{"formula": "reaction Ni(CH2CHCH2)2(g) + 3 Al(CH3)3(g) → NiAl3(s) + 15/2 C2H2(g) + 11 H2(g)", "xc": "CCSD(T) with measured sublimation enthalpies and rev-vdW-DF2's formation energy of the solid", "reaction enthalpy at 298 K [eV]": 16.24}
{"formula": "cubic gallium(III) arsenide", "case": "Cl-for-As substitution, charge state +2, free-carrier scattering neglected, defect concentration 1 × 10²⁰ cm⁻³, T = 300 K, RTA", "xc": "HSE06 (partly with r2SCAN force constants) + T-matrix and Boltzmann transport", "remark": "the same calculation in r2SCAN missed its lab check on dopants that give free carriers; the defect's scattering is probably a little low; rough, as a distortion around the defect is nearly unstable", "phonon frequency (below which 50% of the heat is carried) [THz]": 2.0, "phonon mean free path (below which 50% of the heat is carried) [nm]": 49}
{"formula": "gas-phase dissociation Ru(allyl)(cod) → Ru(allyl) + cod", "case": "cod: 1,5-cyclooctadiene", "xc": "PBE0-D3(BJ)//ωB97X-D3(BJ)", "remark": "not checked against measurements", "bond dissociation energy at 0 K [eV]": 3.13}
{"formula": "interstitial F in non-crystalline In-Zn oxide of metal ratio In:Zn = 1:1", "case": "fluoride site in the -1 state, F–cation distances 2.12 Å (In), 2.27 Å (Zn), 2.38 Å (Zn), E_F at the CB edge, vs. ½F2", "xc": "DD-PBE0", "remark": "a learned potential made the glass; not checked against measurements; one site in one model", "formation energy (charge -1) [eV]": -3.23}
{"formula": "NH2/NH-terminated β-Si3N4(0001) (6.0 NH2 nm⁻², 6.0 NH nm⁻²)", "case": "band of the symmetric N-H stretch of weakly hydrogen-bonded NH2 bonded to Si (9 modes per cell), simulation cell of 1.5 nm²", "xc": "rev-vdW-DF2", "remark": "not checked against measurements", "infrared intensity (per cell, field normal to the surface) [km/mol]": 0.7}
{"formula": "amorphous In-Ga-Zn oxide (In:Ga:Zn = 5:1:6)", "case": "O atom (of a hydroxyl; neighbours Zn at 2.08 Å (which has 4 O), Zn at 2.13 Å (5 O), Zn at 2.16 Å (5 O); H at 0.978 Å; 0.98 Å from the defect) at interstitial H (charge -1; as a hydroxyl; nearest metals Zn at 2.3 Å, Zn at 2.4 Å, Zn at 2.8 Å, Zn at 2.8 Å and In at 2.8 Å)", "xc": "LAK ΔSCF on r2SCAN geometries", "remark": "a learned potential made the glass; it may ionize in a larger cell; metals trap two of the electrons, and in HSE06 such forms are almost never as stable as charge +1; includes a lasting rearrangement of the glass; without the cell's charged background, about 0.2 eV higher per unit of positive charge", "core-level O 1s binding-energy shift (relative to its element's mean in the defect-free film) [eV]": 0.92}
{"formula": "pristine (010) facet of β-phase Ga2O3", "case": "N atom (in C2H6N; bonded to 2 C, and to 2 Ga of the surface) of the adsorbed product of the step SiMe3(NMe2) → SiMe3* + NMe2*, adsorbed at a surface density of 0.73 × 10¹⁴ per cm²", "xc": "PBEsol ΔSCF on r2SCAN+rVV10 geometries", "remark": "its lab check passed, but had no case like this; the surface is metastable, as it has a lower form; the product may have lower forms", "core-level N 1s binding energy (from the vacuum level of the adsorbate-free surface, calibrated to one measured line) [eV]": 405.07}
{"formula": "cleavage of the Si–O bond by aqueous HF2⁻ in the Si(OSiH3)2Cl-OSiH3 cluster model of SiO2", "case": "3 extra explicit H2O, [etchant] = 1 M, associative pathway", "xc": "ωB97M-V/SMD//B3LYP-D4", "remark": "this method missed its lab check", "electronic energy of the reactant complex relative to the separated reactants [kJ/mol]": -35.1, "electronic energy of the first transition state relative to the separated reactants (Si-F forms) [kJ/mol]": -38.2, "electronic energy of the first intermediate relative to the separated reactants (adduct) [kJ/mol]": -63.0, "electronic energy of the second transition state relative to the separated reactants (H transfer) [kJ/mol]": -34.2, "electronic energy of the second intermediate relative to the separated reactants (adduct) [kJ/mol]": -32.0, "electronic energy of the third transition state relative to the separated reactants (Si-O breaks) [kJ/mol]": -24.9}